compound & space group & case & functional & remark & result \\
\hline
TaWO₄ & P4̄2₁m & - & PBEsol & - & density of states within about 0.4 eV of the Fermi level 0.381 states/eV per atom; shear modulus (Hill average) 122.1 GPa; Young's modulus (Hill average) 319.7 GPa; elastic constant C11 399.0 GPa; elastic constant C12 298.1 GPa; elastic constant C13 187.3 GPa \\
ordered Mg₀.₂₅Zn₀.₇₅ZrRh & I4mm & - & LDA & - & density of states within about 0.4 eV of the Fermi level 0.638 states/eV per atom \\
In₂Ga₄N₃Sb₃ & P3m1 & - & LDA & - & density of states within about 0.4 eV of the Fermi level 0.193 states/eV per atom \\
ScTiRe4 & F-43m & - & r2SCAN+rVV10 & - & density of states within about 0.4 eV of the Fermi level 0.849 states/eV per atom \\
ordered Ta₂CSeTe₀.₅S₀.₅ & Cm & - & HSE06+D3(BJ) & - & density of states within about 0.4 eV of the Fermi level 0.155 states/eV per atom; energy of mixing from Ta2CSeTe and Ta2CSeS in the P3m1 structure 5.805 meV/atom \\
Zr₂CN & P3m1 & - & HISS & - & density of states within about 0.4 eV of the Fermi level 0.191 states/eV per atom \\
Mg₈Cu₂AlZn & P422 & under uniaxial strain of +0.5% in the [001] direction & r2SCAN+D3(BJ) & - & density of states within about 0.4 eV of the Fermi level 0.334 states/eV per atom \\
Sn4Ge & I4/m & - & r²SCAN & doubtful: a reported test of magnetic order or of stability may not show what is said of it & density of states within about 0.4 eV of the Fermi level 0.546 states/eV per atom; highest zone-centre vibration of the computed cell 111.7 cm⁻¹ \\
Y₆C₃Se₂S & C2/m & +0.5% equibiaxial strain in (001) & PBEsol & - & density of states within about 0.4 eV of the Fermi level 0.155 states/eV per atom; energy relative to the unstrained cell 0.658 meV/atom; mean in-plane stress, positive in tension 1.110 GPa \\
TiNbZr₄Zn₆ & I4/mmm & - & HSE06 & - & density of states within about 0.4 eV of the Fermi level 0.435 states/eV per atom; shear modulus (Hill average) 45.28 GPa; Young's modulus (Hill average) 120.3 GPa; highest zone-centre vibration of the computed cell 246.6 cm⁻¹; Poisson's ratio (Hill average) 0.329; longitudinal speed of sound in a polycrystal 5.013 km/s \\
BaInGe & Pnma & - & GAM & - & density of states within about 0.4 eV of the Fermi level 0.429 states/eV per atom \\
Ca₃EuSn₈ & P3̄m1 & - & PBEsol & - & density of states within about 0.4 eV of the Fermi level 0.532 states/eV per atom; spin polarisation near the Fermi level 67.13 %; shear modulus (Hill average) 17.64 GPa; Young's modulus (Hill average) 46.14 GPa; elastic constant C11 79.13 GPa; elastic constant C12 35.84 GPa \\